1. In10IrS10 (Pbam): r2SCAN+rVV10 E_f -0.6 eV per atom